Computed values

According to r2SCAN-D4/SMD//B3LYP-D4, the H₃O⁺-promoted hydrolysis of the Si–N bond of the Si3N4 model cluster Si(NH₂)₂F-NHSiH₃ in water (1 M etchant, 3 more waters treated explicitly, associative channel) (remark: this method missed its lab check; in ωB97M-V/SMD it lies below a neighboring minimum, so is no barrier from that side) has a Gibbs energy of the third transition state relative to the separated reactants (2 H transfers, 25 °C) of -33.1 kJ/mol.
At the LC-ωPBE-D3(BJ)/SMD//B3LYP-D4 level, the cleavage of the Ga–As bond by aqueous HF₂⁻ in the Ga(OH)₂(H₂O)-AsH₂ cluster model of GaAs (explicit solvation by 3 further H2O, 1 mol dm⁻³ etchant, mechanism in which the metal first coordinates the new ligand) (remark: this method missed its lab check; in ωB97M-V/SMD it lies below a neighboring minimum, so is no barrier from that side; the vibrations don't confirm a saddle; includes the metal's uptake of water; the metal may hold too few waters) shows a Gibbs energy of the third transition state relative to the separated reactants (Ga-As breaks, 25 °C) of 6.5 kJ/mol.
According to ωB97M-V/C-PCM//B3LYP-D4, Si-N hydrolysis of Si(OSiH₃)₃-NHSiH₃ (SiON cluster model) by H2O(l) (associative route in pure H₂O, 3 explicit waters in addition to the reactants) (remark: this method missed its lab check; in ωB97M-V/SMD it lies below a neighboring minimum, so is no barrier from that side) has a Gibbs energy of the third transition state relative to the separated reactants (H transfer, 25 °C) of 85.0 kJ/mol.
According to ωB97M-V/SMD//B3LYP-D4, the cleavage of the Ge–Cl bond in Ge(OH)₃-Cl by aqueous HF (1 M etchant, 3 more waters treated explicitly, associative channel) (remark: this method missed its lab check; in ωB97M-V/SMD it lies below a neighboring minimum, so is no barrier from that side) has a Gibbs energy of the third transition state relative to the separated reactants (Ge-Cl breaks and H transfer, 25 °C) of 17.2 kJ/mol.
At the PBE0-D3(BJ)/SMD//B3LYP-D4 level, the aqueous-phase reaction of OH⁻ with SiF₃-Si(SiH₃)₃ (Si cluster model) that breaks the Si-Si bond (1 M etchant, 3 more waters treated explicitly, associative channel) (remark: this method missed its lab check; in ωB97M-V/SMD it lies below a neighboring minimum, so is no barrier from that side) shows a Gibbs energy of the third transition state relative to the separated reactants (H transfer, 25 °C) of -46.7 kJ/mol.
At the PBE0-D3(BJ)/SMD//B3LYP-D4 level, the aqueous Ti(OH)₂F-OTi(OH)₃ + H₃PO₄ reaction (Ti–O cleavage, TiO₂ cluster model) (explicit solvation by 3 further H2O, 1 mol dm⁻³ etchant, mechanism in which the metal first coordinates the new ligand) (remark: this method missed its lab check; no saddle was found, so a constrained structure stands in for it; includes the metal's uptake of water; the metal may hold too few waters; forms with a further bridge, which can be much lower, were left out) shows a Gibbs energy of the third transition state relative to the separated reactants (Ti-O breaks, 25 °C) of 2.7 kJ/mol.